Compound; Symmetry; Theory; Remark; Energy of formation [eV per atom]; experiment
orthorhombic TaMoAsP; No. 44; MS-B86bl; doubtful: it includes the strain energy of another functional's geometry; -0.6; -
rhombohedral BePb3S4; No. 166; PET-OMAD-S (machine-learned potential); -; -0.4; -
trigonal SrHg5Bi4; No. 164; hybrid DFT (HSE06); doubtful: it includes the strain energy of another functional's geometry; -0.1; -
cubic K2SiH6; No. 225; RPA@r²SCAN; -; -0.2; -
trigonal Ca2SnTe3; No. 164; DFT (LDA); -; -1.2; -
orthorhombic MgGa2SiAs4; No. 40; SG4; -; -0.2; -
2H-NbS2; No. 194; DFT (r2SCAN); doubtful: it includes the strain energy of another functional's geometry; -1.2; NbS2 (phase not stated): formation enthalpy -356 kJ/mol (298.15 K)
tetragonal BaSrYNbO6; No. 82; LAK; doubtful: it includes the strain energy of another functional's geometry; -3.4; -